Computed values

Task: estimate the r2SCAN+rVV10 result for Sr₂OSe (#129) (remark: without LO-TO splitting).
Answer: top optical phonon 433 cm⁻¹

Task: estimate the DFT-r2SCAN result for La3IrO7 (Cmcm) (remark: has imaginary modes; without LO-TO splitting).
Answer: top optical phonon 656 cm⁻¹

Task: estimate the DFT-r2SCAN result for ZnNbO3F (C2/m) (remark: without LO-TO splitting).
Answer: top optical phonon 951 cm⁻¹

Q: What does DFT-r2SCAN give for GaPOS₃ (#1) (remark: without LO-TO splitting)?
A: The top optical phonon is 978 cm⁻¹.

Task: estimate the DFT-r2SCAN result for KGaCr₂O₈ (#12) (remark: without LO-TO splitting).
Answer: top optical phonon 1041 cm⁻¹

Task: estimate the DFT-r2SCAN result for Ca₂Rh (#225) (remark: without LO-TO splitting).
Answer: top optical phonon 199 cm⁻¹

Q: What does r2SCAN+U give for Sr₂MnGe₂O₇ melilite (remark: without LO-TO splitting)?
A: The top optical phonon is 856 cm⁻¹.

Q: What does r2SCAN+rVV10 give for C₆H₉N₃S₃ (#176) (remark: without LO-TO splitting)?
A: The top optical phonon is 3136 cm⁻¹.

Task: estimate the DFT-r2SCAN result for LuAu2 (I4/mmm) (remark: without LO-TO splitting).
Answer: top optical phonon 130 cm⁻¹

Task: estimate the r2SCAN+rVV10 result for Mg₂Ga₂Se₄S (#164) (remark: without LO-TO splitting).
Answer: top optical phonon 347 cm⁻¹

Q: What does DFT-r2SCAN give for Sc₂(SO₃)₃ (#176) (remark: without LO-TO splitting)?
A: The top optical phonon is 1091 cm⁻¹.

Q: What does r2SCAN+rVV10 give for BaSn4Te5 (Immm) (remark: has imaginary modes; without LO-TO splitting)?
A: The top optical phonon is 167 cm⁻¹.

Task: estimate the r2SCAN+rVV10 result for Ge₃TeSe₂ (#156) (remark: without LO-TO splitting).
Answer: top optical phonon 203 cm⁻¹

Q: What does DFT-r2SCAN give for NiPd₃S₄ (#84) (remark: without LO-TO splitting)?
A: The top optical phonon is 404 cm⁻¹.

Q: What does DFT-r2SCAN give for La4MgCo (F-43m) (remark: has imaginary modes; without LO-TO splitting)?
A: The top optical phonon is 255 cm⁻¹.

Task: estimate the DFT-r2SCAN result for Na3Sr2TaO6 (C2/m) (remark: without LO-TO splitting).
Answer: top optical phonon 661 cm⁻¹

Q: What does DFT-r2SCAN give for BaCuAs2O7 (P21/c) (remark: without LO-TO splitting)?
A: The top optical phonon is 911 cm⁻¹.

Task: estimate the DFT-r2SCAN result for MgSeO₃·2H₂O (#14) (remark: without LO-TO splitting).
Answer: top optical phonon 3608 cm⁻¹

Task: estimate the r2SCAN+rVV10 result for In2Sn2S5 (C2/m) (remark: has imaginary modes; without LO-TO splitting).
Answer: top optical phonon 377 cm⁻¹

Task: estimate the r2SCAN+U result for BiFe(AsO₄)₂ (#119) (remark: has imaginary modes; without LO-TO splitting).
Answer: top optical phonon 897 cm⁻¹

Q: What does DFT-r2SCAN give for Ca₂MgNpN₄ (#139) (remark: without LO-TO splitting)?
A: The top optical phonon is 607 cm⁻¹.

Q: What does r2SCAN+U give for Ni₂MnSnO₆ (#146) (remark: without LO-TO splitting)?
A: The top optical phonon is 690 cm⁻¹.

Q: What does DFT-r2SCAN give for Na₂AgP₂O₇ (#15) (remark: without LO-TO splitting)?
A: The top optical phonon is 1184 cm⁻¹.

Task: estimate the r2SCAN+rVV10 result for Ba2MnHfSe5 (Cmc21) (remark: without LO-TO splitting).
Answer: top optical phonon 269 cm⁻¹

Q: What does r2SCAN+rVV10 give for Ca₂SnS₄ (#62) (remark: without LO-TO splitting)?
A: The top optical phonon is 382 cm⁻¹.

Q: What does r2SCAN+rVV10 give for Li₂C₆H₄O₈S₂·2H₂O (#2) (remark: without LO-TO splitting)?
A: The top optical phonon is 3551 cm⁻¹.

Q: What does DFT-r2SCAN give for PrAlH₆ (#166) (remark: has imaginary modes; without LO-TO splitting)?
A: The top optical phonon is 1713 cm⁻¹.

Q: What does DFT-r2SCAN give for Ti₈AlC₄ (#87) (remark: without LO-TO splitting)?
A: The top optical phonon is 680 cm⁻¹.

Task: estimate the r2SCAN+rVV10 result for Pd₂SnO₆ (#12) (remark: without LO-TO splitting).
Answer: top optical phonon 591 cm⁻¹

Q: What does r2SCAN+U give for Bi2FeTiO6 (P1) (remark: without LO-TO splitting)?
A: The top optical phonon is 682 cm⁻¹.

Task: estimate the r2SCAN+rVV10 result for BaCu₂SnSeS₃ (#1) (remark: without LO-TO splitting).
Answer: top optical phonon 371 cm⁻¹

Q: What does DFT-r2SCAN give for ordered GeSe₀.₇₅S₀.₂₅ (#31) (remark: has imaginary modes; without LO-TO splitting)?
A: The top optical phonon is 240 cm⁻¹.